{"formula": "Ba3In2O6", "sg": "I4/mmm", "xc": "r²SCAN", "phononic thermal conductivity κph parallel to the crystallographic a axis at 300 K from the BTE at the r2SCAN level [W/mK]": 2.61, "κph(300 K) parallel to b from the Peierls–Boltzmann equation at the r²SCAN level [W/mK]": 2.61, "lattice thermal conductivity κL in the c direction at 300 K from the phonon BTE with the r2SCAN functional [W/mK]": 1.89, "phonon MFP at 50% of cumulative κL at 300 K from the Boltzmann transport equation with r2SCAN [nm]": 10.2, "isotope-pure κph at T = 300 K, averaged over directions (BTE, r2SCAN) [W/mK]": 2.37, "four-phonon scattering rate of heat-carrying phonons normalized to their total rate at 300 K (Boltzmann equation, r2SCAN functional) [%]": 19.0}
{"formula": "CuHg2BSe4", "sg": "I-4", "xc": "r²SCAN", "remark": "without scattering by electrons", "phononic thermal conductivity κph parallel to the crystallographic a axis at 300 K from the BTE at the r2SCAN level [W/mK]": 0.69, "κph(300 K) parallel to b from the Peierls–Boltzmann equation at the r²SCAN level [W/mK]": 0.69, "lattice thermal conductivity κL in the c direction at 300 K from the phonon BTE with the r2SCAN functional [W/mK]": 0.59, "isotope-pure κph at T = 300 K, averaged over directions (BTE, r2SCAN) [W/mK]": 0.67, "highest principal lattice thermal conductivity (LTC) at 300 K from an r2SCAN phonon BTE calculation [W/mK]": 0.69}